amorphous In-Zn oxide (In:Zn = 2:1), O atom (bonded to 4 In; 3.69 Å from the defect) at an O vacancy holding two H (charge 0; as two H on metals; the missing O was bonded to 1 In and 2 Zn; nearest metals Zn at 2.0 Å, In at 2.1 Å, Zn at 2.3 Å, In at 3.4 Å and In at 3.4 Å); LAK on r2SCAN geometries (remark: such values missed their lab check; a learned potential made the glass); NQCC C_Q for ¹⁷O: 2.44 MHz
amorphous Ga-Zn oxide (Ga:Zn = 1:5), O atom (bonded to 2 Ga and 1 Zn; 3.64 Å from the defect) at interstitial H (charge -1; as H on metal; nearest metals Zn at 1.6 Å, Zn at 1.7 Å, Ga at 3.3 Å, Zn at 3.4 Å and Zn at 3.5 Å); r2SCAN (remark: such values missed their lab check; a learned potential made the glass; usually not the lowest form at this charge; includes a lasting rearrangement of the glass; the sign means little, as η is near 1); NQCC C_Q for ¹⁷O: -5.29 MHz; EFG tensor asymmetry: 0.90
amorphous In-Zn mixed oxide with a molar In-to-Zn ratio of 1:2, O atom (bonded to 3 In and 1 Zn at 2.05 to 2.24 Å), pristine, quenched model 5; r2SCAN with semicore states (remark: such values missed their lab check; a learned potential made the glass); NQCC C_Q for ¹⁷O: 1.20 MHz
amorphous In-Ga mixed oxide with a molar In-to-Ga ratio of 1:5, O atom (bonded to 1 In and 2 Ga; 3.62 Å from the defect) at interstitial H (charge -1; as a hydroxyl; nearest metals Ga at 2.4 Å, Ga at 2.6 Å, Ga at 2.7 Å, Ga at 2.7 Å and Ga at 2.8 Å); HSE06 on r2SCAN geometries (remark: such values missed their lab check; a learned potential made the glass; metals trap two of the electrons, and in HSE06 such forms are almost never as stable as charge +1); NQCC C_Q for ¹⁷O: 6.58 MHz
non-crystalline In–Ga–Zn oxide with [In]:[Ga]:[Zn] = 2:3:1, O atom (bonded to 1 In and 2 Ga; 2.34 Å from the defect) at an O vacancy with one H 2.9 Å away (charge -1; as H on metal; the missing O was bonded to 1 In and 2 Ga; the metals nearest to the vacant site are Ga at 1.4 Å, Ga at 1.6 Å, In at 2.2 Å, Ga at 2.8 Å and Ga at 3.5 Å); LAK on r2SCAN geometries (remark: such values missed their lab check; a learned potential made the glass; metals trap two of the electrons, and in HSE06 such forms are almost never as stable as charge +1); NQCC C_Q for ¹⁷O: 5.74 MHz
amorphous In-Ga mixed oxide with a molar In-to-Ga ratio of 1:1, O atom (bonded to 4 In; to 3 In without the defect; 3.42 Å from the defect) at an O vacancy (charge +2; the missing O was bonded to 3 In and 1 Ga; nearest metals In at 2.4 Å, In at 2.4 Å, Ga at 2.5 Å, In at 2.6 Å and Ga at 3.1 Å); HSE06 on r2SCAN geometries (remark: such values missed their lab check; a learned potential made the glass; includes a lasting rearrangement of the glass); NQCC C_Q for ¹⁷O: 1.76 MHz
amorphous In-Ga mixed oxide with a molar In-to-Ga ratio of 2:1, O atom (bonded to 3 In; 3.21 Å from the defect) at interstitial H (charge +1; as a hydroxyl; nearest metals In at 2.5 Å, In at 2.6 Å, Ga at 2.6 Å, In at 3.0 Å and In at 3.3 Å); HSE06 on r2SCAN geometries (remark: such values missed their lab check; a learned potential made the glass); NQCC C_Q for ¹⁷O: 5.64 MHz
amorphous In-Zn mixed oxide with a molar In-to-Zn ratio of 1:3, O atom (neighbours Zn at 1.88 Å (which has 4 O), Zn at 1.91 Å (3 O), Zn at 1.97 Å (4 O); 2.32 Å from the defect) at an O vacancy with one H 3.4 Å away (charge -1; as H on metal; the missing O was bonded to 4 Zn; the metals nearest to the vacant site are In at 1.8 Å, Zn at 1.9 Å, Zn at 1.9 Å, Zn at 2.7 Å and Zn at 3.1 Å); r2SCAN (remark: such values missed their lab check; a learned potential made the glass; it may ionize in a larger cell; metals trap two of the electrons, and in HSE06 such forms are almost never as stable as charge +1; the sign means little, as η is near 1); NQCC C_Q for ¹⁷O: 5.09 MHz; EFG tensor asymmetry: 0.88
non-crystalline In–Ga–Zn oxide with [In]:[Ga]:[Zn] = 2:1:2, O atom (neighbours Zn at 1.96 Å (which has 4 O), Ga at 2.04 Å (5 O), In at 2.11 Å (6 O), Zn at 2.24 Å (5 O); 3.94 Å from the defect) at an O vacancy holding two H (charge 0; as two H on metals; the missing O was bonded to 2 In and 1 Zn; nearest metals Zn at 2.0 Å, In at 2.1 Å, Zn at 2.9 Å, In at 3.1 Å and Zn at 3.4 Å); r2SCAN (remark: such values missed their lab check; a learned potential made the glass; includes a lasting rearrangement of the glass); NQCC C_Q for ¹⁷O: 3.08 MHz; EFG tensor asymmetry: 0.64
non-crystalline In–Ga–Zn oxide with [In]:[Ga]:[Zn] = 1:4:1, O atom (of a hydroxyl; neighbours Zn at 2.09 Å (which has 4 O), In at 2.13 Å (5 O), Zn at 2.22 Å (5 O); H at 1.041 Å; 1.04 Å from the defect) at interstitial H (charge -1; as a hydroxyl; nearest metals Zn at 2.4 Å, Ga at 2.5 Å, In at 2.6 Å, Zn at 2.7 Å and Zn at 2.7 Å); LAK on r2SCAN geometries (remark: such values missed their lab check; a learned potential made the glass; it may ionize in a larger cell; metals trap two of the electrons, and in HSE06 such forms are almost never as stable as charge +1); NQCC C_Q for ¹⁷O: -2.47 MHz; EFG tensor asymmetry: 0.18
amorphous In-Ga mixed oxide with a molar In-to-Ga ratio of 3:1, O atom (bonded to 3 In and 1 Ga at 1.89 to 2.24 Å), pristine, quenched model 8; r2SCAN with semicore states (remark: such values missed their lab check; a learned potential made the glass); NQCC C_Q for ¹⁷O: 1.75 MHz
non-crystalline In–Ga–Zn oxide with [In]:[Ga]:[Zn] = 3:2:1, O atom (bonded to 3 In and 1 Ga at 1.85 to 2.35 Å), pristine, quenched model 5; LAK on r2SCAN geometries (remark: such values missed their lab check; a learned potential made the glass); NQCC C_Q for ¹⁷O: -2.57 MHz
non-crystalline In–Ga–Zn oxide with [In]:[Ga]:[Zn] = 1:2:1, O atom (bonded to 1 In and 2 Ga; 3.83 Å from the defect) at an O vacancy (charge +2; the missing O was bonded to 2 Ga and 1 Zn; nearest metals Ga at 1.9 Å, Zn at 2.3 Å, Ga at 2.6 Å, Zn at 3.2 Å and Zn at 3.2 Å); HSE06 on r2SCAN geometries (remark: such values missed their lab check; a learned potential made the glass); NQCC C_Q for ¹⁷O: 5.12 MHz
amorphous In2O3 (a-In2O3), O atom (bonded to 4 In at 2.09 to 2.26 Å), pristine, quenched model 7; r2SCAN with semicore states (remark: such values missed their lab check; a learned potential made the glass); NQCC C_Q for ¹⁷O: 2.46 MHz
amorphous Ga-Zn oxide (Ga:Zn = 1:2), O atom (bonded to 1 Ga and 3 Zn; 3.09 Å from the defect) at an O vacancy holding one H (charge +1; as H on metal; the missing O was bonded to 4 Zn; nearest metals Zn at 1.7 Å, Zn at 1.9 Å, Zn at 2.1 Å, Zn at 2.4 Å and Zn at 3.4 Å); HSE06 on r2SCAN geometries (remark: such values missed their lab check; a learned potential made the glass); NQCC C_Q for ¹⁷O: 2.23 MHz
non-crystalline In–Ga–Zn oxide with [In]:[Ga]:[Zn] = 5:1:6, O atom (bonded to 1 In, 1 Ga and 1 Zn; 3.16 Å from the defect) at interstitial H (charge +1; as a hydroxyl; nearest metals Zn at 2.4 Å, Ga at 2.6 Å, Zn at 2.6 Å, Zn at 2.7 Å and In at 2.8 Å); LAK on r2SCAN geometries (remark: such values missed their lab check; a learned potential made the glass); NQCC C_Q for ¹⁷O: 3.18 MHz
non-crystalline In–Ga–Zn oxide with [In]:[Ga]:[Zn] = 10:1:1, O atom (bonded to 4 In; 3.37 Å from the defect) at an O vacancy holding two H (charge +2; as one H on metal and a hydroxyl; the missing O was bonded to 3 In and 1 Ga; nearest metals Ga at 1.8 Å, In at 2.2 Å, In at 2.5 Å, In at 2.8 Å and In at 3.6 Å); r2SCAN (remark: such values missed their lab check; a learned potential made the glass; includes a lasting rearrangement of the glass); NQCC C_Q for ¹⁷O: 0.48 MHz; EFG tensor asymmetry: 0.67
amorphous In-Zn oxide (In:Zn = 1:5), O atom (bonded to 4 Zn; 2.71 Å from the defect) at interstitial H (charge +1; as a hydroxyl; nearest metals Zn at 2.2 Å, Zn at 2.3 Å, Zn at 2.5 Å, Zn at 2.8 Å and Zn at 2.9 Å); r2SCAN (remark: such values missed their lab check; a learned potential made the glass); NQCC C_Q for ¹⁷O: -1.91 MHz; EFG tensor asymmetry: 0.53
amorphous In-Ga oxide (In:Ga = 1:2), O atom (bonded to 1 In and 2 Ga; 3.90 Å from the defect) at interstitial H (charge -1; as a hydroxyl; nearest metals Ga at 2.4 Å, In at 2.7 Å, Ga at 2.8 Å, Ga at 3.1 Å and Ga at 3.2 Å); HSE06 on r2SCAN geometries (remark: such values missed their lab check; a learned potential made the glass; metals trap two of the electrons, and in HSE06 such forms are almost never as stable as charge +1; includes a lasting rearrangement of the glass); NQCC C_Q for ¹⁷O: 6.20 MHz
amorphous Ga-Zn mixed oxide with a molar Ga-to-Zn ratio of 1:1, O atom (bonded to 1 Ga and 2 Zn; 2.90 Å from the defect) at an O vacancy (charge 0; the missing O was bonded to 1 Ga and 2 Zn; nearest metals Ga at 1.5 Å, Zn at 1.8 Å, Zn at 2.1 Å, Ga at 2.8 Å and Ga at 3.3 Å); LAK on r2SCAN geometries (remark: such values missed their lab check; a learned potential made the glass; the sign means little, as η is near 1); NQCC C_Q for ¹⁷O: 4.83 MHz
amorphous Ga-Zn mixed oxide with a molar Ga-to-Zn ratio of 5:1, O atom (bonded to 2 Ga and 1 Zn; 2.92 Å from the defect) at interstitial H (charge -1; as a hydroxyl; nearest metals Ga at 2.4 Å, Ga at 2.5 Å, Ga at 2.5 Å, Ga at 2.6 Å and Zn at 2.6 Å); LAK on r2SCAN geometries (remark: such values missed their lab check; a learned potential made the glass; metals trap two of the electrons; includes a lasting rearrangement of the glass); NQCC C_Q for ¹⁷O: 4.58 MHz
non-crystalline In–Ga–Zn oxide with [In]:[Ga]:[Zn] = 4:2:3, O atom (bonded to 2 In and 1 Zn; 2.88 Å from the defect) at an O vacancy with one H 2.2 Å away (charge -1; as H on metal; the missing O was bonded to 1 In, 1 Ga and 2 Zn; the metals nearest to the vacant site are Zn at 1.4 Å, Ga at 1.5 Å, Zn at 2.0 Å, In at 2.4 Å and Zn at 3.4 Å); r2SCAN (remark: such values missed their lab check; a learned potential made the glass; it may ionize in a larger cell; metals trap two of the electrons, and in HSE06 such forms are almost never as stable as charge +1); NQCC C_Q for ¹⁷O: 4.43 MHz; EFG tensor asymmetry: 0.42
amorphous In-Ga-Zn oxide (In:Ga:Zn = 2:1:3), O atom (bonded to 3 In and 1 Zn; 2.85 Å from the defect) at an O vacancy holding one H (charge -1; as H on metal; the missing O was bonded to 2 In and 2 Zn; nearest metals In at 1.4 Å, In at 2.3 Å, Zn at 2.4 Å, Zn at 3.1 Å and Zn at 3.1 Å); HSE06 on r2SCAN geometries (remark: such values missed their lab check; a learned potential made the glass; it may ionize in a larger cell; metals trap two of the electrons, and in HSE06 such forms are almost never as stable as charge +1); NQCC C_Q for ¹⁷O: 2.74 MHz
amorphous Ga-Zn oxide (Ga:Zn = 2:1), O atom (bonded to 2 Ga and 1 Zn; 3.59 Å from the defect) at an O vacancy (charge 0; the missing O was bonded to 2 Ga and 1 Zn; nearest metals Ga at 1.6 Å, Zn at 1.8 Å, Ga at 2.3 Å, Ga at 2.5 Å and Zn at 3.4 Å); r2SCAN (remark: such values missed their lab check; a learned potential made the glass); NQCC C_Q for ¹⁷O: 5.50 MHz; EFG tensor asymmetry: 0.33